- 2H-silicon carbide, (10$\bar{1}$0) facet, film thickness: 10.7 Å, termination: H: HSE06@PBE electron affinity 1.78 eV
- ordered In$_{0.5}$Ga$_{0.5}$As, (100) thin film, ~12 Å slab cut parallel to {11-20} of the hexagonal parent structure, with Sb occupying the outermost As sites: PBE+D4 electron affinity 3.89 eV
- trigonal tellurium, (0001) facet, t$_{film}$ = 17.9 Å: r²SCAN electron affinity 4.98 eV [lab value: Te (P3121): electron affinity = 4.6 eV]
- ordered In$_{0.5}$Ga$_{0.5}$Se (P6$_{3}$mc), 2D sheet, 1L: HSE06@PBE (remark: doubtful) electron affinity 3.95 eV
- TiO2 (Pnma), (001) surface, 13.5 Å film: optB88-vdW electron affinity 3.95 eV [lab value: TiO2 (rutile, P42/mnm): electron affinity = 4 eV (single crystal, derived from Au barrier height, assuming effective mass 9 m0, Au Schottky barrier)]
- Cd2SSe (P3m1), (11-20) surface, 8.4 Å film: HSE06@PBE electron affinity 4.00 eV
- wurtzite lithium chloride, (10$\bar{1}$0) facet, t$_{film}$ = 13.6 Å: PBE+D3(BJ) electron affinity 1.79 eV
- InSe, sheet: HSE06 electron affinity 3.94 eV
- tetragonal LaVO4 (I41/amd), (100) surface, 7.5 Å film: r²SCAN electron affinity 3.83 eV
- aluminum arsenide, (110) facet, t$_{film}$ = 8.1 Å: vdW-DF-C09 electron affinity 4.14 eV [lab value: AlAs (F-43m): electron affinity = 3.5 eV (approximate value)]
- Sr$_{2}$ZrSnO$_{6}$ (P4/mbm), (100) facet, t$_{film}$ = 5.8 Å: rev-vdW-DF2 electron affinity 3.08 eV
- ordered Sn$_{0.5}$Ge$_{0.5}$BiSbTe$_{4}$, 2D sheet: PBE (remark: doubtful) electron affinity 4.25 eV
- 2H-cadmium iodide (P$\bar{3}$m1), 2D sheet, layer count 2: HSE06@PBE electron affinity 3.62 eV
- TiBrCl (P4/nmm), (101) facet, t$_{film}$ = 10.8 Å: WC electron affinity 3.85 eV
- InSb3SeTe5 (Pm), sheet, 2 layers: PBE+D3(BJ) (remark: doubtful) electron affinity 4.58 eV
- boron nitride (P$\bar{6}$m2), 2D sheet, layer count 3: LDA electron affinity 1.76 eV [lab value: BN (cubic, F-43m): electron affinity = -0.3 eV]